Simulation summary

Hf4B3C in Pm-3m by HSE06 => DOS within ~0.2 eV of E_F 0.352 states/eV per atom
CoPt2Zn in P4mm by mBEEF => cell volume per atom 13.6 Å3/atom